First-principles data

PBEsol run on Ga2AlNSb2 (space group No. 44) finished: density of states within about 0.2 eV of the Fermi energy = 0.137 states/eV per atom, shear modulus (VRH average) = 36.61 GPa, VRH Young's modulus = 94.17 GPa, ν (Hill average) = 0.286, longitudinal sound speed in the polycrystalline material = 4.672 km/s, vt (polycrystal) = 2.557 km/s
r2SCAN run on Pt3GeSi2 (space group No. 21), in the unit cell of Pt3PdSi2 finished: density of states within about 0.2 eV of the Fermi energy = 0.321 states/eV per atom
PBEsol+SOC run on WRuCu2 (space group No. 119) finished: density of states within about 0.2 eV of the Fermi energy = 0.483 states/eV per atom
r2SCAN run on CmCo2 (space group No. 227), in the CmPt2 lattice finished: density of states within about 0.2 eV of the Fermi energy = 1.505 states/eV per atom, spin polarisation of the electronic states near the Fermi level = -57.45 %, maximum local spin moment = 6.618 μB
optB88-vdW run on Ag2Al (space group No. 139) finished: density of states within about 0.2 eV of the Fermi energy = 0.247 states/eV per atom, Fermi velocity averaged over the Fermi surface = 11.26 10⁵ m/s
LDA+U run on BaPtSn2Si (space group No. 107) finished: density of states within about 0.2 eV of the Fermi energy = 0.298 states/eV per atom
PBEsol run on CaLaCd2 (space group No. 225) finished: density of states within about 0.2 eV of the Fermi energy = 0.721 states/eV per atom, Fermi velocity averaged over the Fermi surface = 4.582 10⁵ m/s, free-carrier plasma energy averaged over all directions = 4.311 eV, (ρλ)_avg over directions = 13.30 10⁻¹⁶ Ω m²
HISS run on Fe3PtB2 (space group No. 42) finished: density of states within about 0.2 eV of the Fermi energy = 0.293 states/eV per atom, spin polarisation of the electronic states near the Fermi level = -25.42 %, maximum local spin moment = 3.231 μB
LDA run on W3Mo2Ru (space group No. 123) finished: density of states within about 0.2 eV of the Fermi energy = 0.933 states/eV per atom
r2SCAN run on TiNbV2N4 (space group P3m1) finished: density of states within about 0.2 eV of the Fermi energy = 0.460 states/eV per atom
HSEsol+SOC run on ZrAgZn2 (space group No. 225) finished: density of states within about 0.2 eV of the Fermi energy = 0.363 states/eV per atom, Fermi velocity averaged over the Fermi surface = 6.548 10⁵ m/s
OFR2 run on SrRh2B2 (space group No. 70) finished: density of states within about 0.2 eV of the Fermi energy = 0.208 states/eV per atom
r2SCAN run on La2Rh (space group P-3m1) finished: density of states within about 0.2 eV of the Fermi energy = 0.993 states/eV per atom, Fermi velocity averaged over the Fermi surface = 3.684 10⁵ m/s, free-carrier plasma energy averaged over all directions = 3.773 eV, intraband plasma frequency ωp (E ∥ ab) = 3.727 eV, intraband plasma energy for polarisation parallel to the c axis = 3.863 eV, (ρλ)_avg over directions = 15.39 10⁻¹⁶ Ω m²
PBEsol run on Mg2Si3 (space group Pnnm) (remark: doubtful) finished: density of states within about 0.2 eV of the Fermi energy = 0.459 states/eV per atom
LDA run on Sn2AsSe (space group No. 166), in the unit cell of Sn2AsTe finished: density of states within about 0.2 eV of the Fermi energy = 0.632 states/eV per atom, Fermi velocity averaged over the Fermi surface = 6.246 10⁵ m/s
PBEsol run on GePtO4 (space group No. 65), in the unit cell of SnPtO4 finished: density of states within about 0.2 eV of the Fermi energy = 0.149 states/eV per atom